Calculations on the (210) face of Zr$_{3}$As (P4$_{2}$/n, no. 86) with r²SCAN yield an electron work function of 3.22 eV. With r2SCAN, harmonic, we obtain for Sr$_{9}$Sn$_{3}$O$_{2}$ (P$\bar{3}$m1, no. 164) a lowest optical phonon frequency ω$_{opt}$(Γ) in r2SCAN (< 0 if imaginary) of 33 cm-1, a r2SCAN frequency of the highest-lying Γ phonon before the LO-TO correction of 304 cm-1, a lowest phonon frequency at cell-doubling wave vectors from r2SCAN (negative values denote imaginary modes) of -21 cm-1, a frequency of the leading phonon instability in r²SCAN (negative, 0 if no mode is unstable) of -21 cm-1 and a highest r2SCAN phonon frequency of 315 cm-1. Calculations on the (001) face of Cu$_{2}$MgO$_{4}$ (I4$_{1}$/amd, no. 141) with r²SCAN (remark: may be polar) yield a surface energy σ of 0.95 J/m^2. With r2SCAN+rVV10, we obtain for the (010) face of PtGeSe (Pca2$_{1}$, no. 29) a surface energy σ of 0.90 J/m^2. Calculations on Li$_\text{Ni}$ in NiSi$_{64}$ (R$\bar{3}$m, no. 166) with a hydrogen-like model (on r2SCAN's band mass) (remark: a hydrogen-like estimate) yield a defect donor level below the conduction band edge of 0.05 eV and a deepest defect level measured from the nearest band edge of 0.05 eV. With r²SCAN, we obtain for the (01-1) surface of Ni7PdSi8 (P-1) (no spin) a surface energy σ of 1.79 J/m^2. Calculations on BaSrBiInO$_{6}$ (F$\bar{4}$3m, no. 216) with B3LYP yield a V/N of 15.2 Å3/atom. With r2SCAN+rVV10, we obtain for a neutral S vacancy in ScSbS3 (P21/m) a change in net magnetic moment per vacancy of 0.00 μ_B.